{"formula": "thermal ALD of Mo on Mo(110) from Mo(N(CH3)2)4, then (CH3)2NNH2", "case": "doses: 10 Pa for 2 s then 100 Pa for 10 s, with 5 s purges", "xc": "a mean-field microkinetic model on optB88-vdW//rev-vdW-DF2 (worse than guessing on published processes)", "remark": "this model missed its lab check; the model has no sink for the precursor's carbon, so any that stays limits growth; saturation is unsure, as dense layers rebuild the surface; no growth of Mo, with solid C favoured; that may be false, as this functional puts deposition too far uphill", "net Mo deposition per ALD cycle at 100 °C [atoms/nm²]": 0.00, "net Mo deposition per ALD cycle at 200 °C [atoms/nm²]": 0.00, "net Mo deposition per ALD cycle at 300 °C [atoms/nm²]": 0.00, "net Mo deposition per ALD cycle at 400 °C [atoms/nm²]": 0.00}